First-principles data

When a Si_2O≡Si• defect near the interface of the Al-doped HfO$_2$/SiO$_2$/Si(001) stack (0.4 Å into the Si from interface 4, the lower (001) face of Si against SiO2, total charge 0, reaction: Si• + H2 → Si-H + H) is calculated with RPBE (remark: one path at one site in one model; an end point may not be fully relaxed; the same calculation in HSE06 missed its lab check), the ΔE of reaction, isolated reactants to isolated products is 1.09 eV.